First-principles data

| Compound | Symmetry | System | Method | Remark | Result |
|---|---|---|---|---|---|
| a free-standing (011) film of 8 cation layers cut from polar orthorhombic (Pca21) HfO2 | - | polar axis c, with 2 H2O taken up on each face per 37 Å² cell | PBEsol on r2SCAN+rVV10 geometries | not checked against measurements | parent-crystal ΔE vs. bulk monoclinic (P21/c) 60.0 meV per cation |
| α-cristobalite SiO₂(101) surface with 4.9 single silanol groups per nm² | - | band of the bend of CH bonded to two C and Hf (mixed with the C-C stretch of CH bonded to two C and Hf; the 4th highest in wavenumber of 6 such; 2 modes per cell) at the reacting site after the step O-H* + HfCp(NMe2)3 → O-Hf(C5H5)(NMe2)2* + HNMe2, 1.6 nm² cell | r2SCAN+rVV10 | not checked against measurements; the product may have lower forms | integrated IR absorption intensity per cell, polarised along the surface normal 1.1 km/mol |
| Pd at the [1-210](10-12) STGB in hcp Ru (tilt axis [1-210], boundary plane (10-12)) | - | substituting for Ru 3.4 Å from the boundary plane, one solute atom per 0.69 nm² | r²SCAN | this method missed its lab check | segregation energy relative to a substitutional site in bulk Ru (negative = favorable segregation) -0.11 eV |
| ZnInGaO₄ | R3m | B_Ga center, in the growth that favours it most, with chemical potentials relative to the elements of -2.19 eV for B and -0.8 eV for Ga | r2SCAN with HSE06 band edges | not checked against measurements | defect formation energy ΔHD,q (q = +2, EF = EV) 0.84 eV; defect formation energy ΔHD,q (q = 0, EF = EV) 2.17 eV; formation energy for EF in the middle of the band gap 2.17 eV |
| β-Si3N4(0001) with 6.0 OH and 6.0 NH per nm² | - | reaction O-H* + Hf(NMe2)4 → O-Hf(NMe2)3* + HNMe2 (Hf(NMe2)4 = tetrakis(dimethylamido)hafnium) at a full inhibitor layer of (dimethylamino)trimethylsilane (bound by SiMe3(NMe2) + H* → SiC3H9* + C2H7N; 2.0 per nm²), 1.50 nm² cell | rev-vdW-DF2//r2SCAN+rVV10 | not checked against measurements; from a constrained structure, not a true saddle; the slab has a lower form | transition-state level, with the zero of energy at the separated reactants 0.95 eV; ETS − EIS, with the adsorbed state as initial state (IS) 1.41 eV; change in transition-state energy due to the inhibitor (inhibited − uninhibited, most favorable site on each) 1.82 eV |
| Si | - | V_Si center, in its lowest form at each charge | DD-r2SCAN | - | lowest eigenvalue of the elastic dipole tensor in charge state +1, with the Fermi level at the VBM (positive for lattice expansion) -7.9 eV; intermediate principal value of the force dipole tensor (elastic dipole, positive for dilation of the crystal) in the +1 charge state, EF at the valence band top -7.9 eV; most positive principal value of the elastic dipole tensor for charge state +1, Fermi level pinned at the VBM (positive for an expansive defect) 1.7 eV |
| MoO(C₂H₅)F₃* → MoO(C₂H₄)F₃* + H* on Mo(110) | - | - | rev-vdW-DF2 | this method missed its lab check | activation energy (Ea) relative to the adsorbed reactant state 0.67 eV |